Formula  Case  Theory  Remark  Share of the conduction band minimum on layer 5 from the bottom [%]  Share of the conduction band minimum on layer 6 from the bottom [%]
few-layer WSe₂ (N = 6, stacking order AbA BcB AbA BcB AbA BcB)  anion positions in capital letters, lowest atomic plane first  r2SCAN+rVV10  not checked against measurements  20  6
6-layer WS₂ with AbA BcB CaC AbA BcB CaC stacking  anion positions in capital letters, lowest atomic plane first  rev-vdW-DF2 with spin-orbit coupling  not checked against measurements  2  0.00
6-layer stack of BN in Ab Bc Ca Ab Bc Ca stacking  anion positions in capital letters, lowest atomic plane first  rev-vdW-DF2 with spin-orbit coupling  not checked against measurements  39  32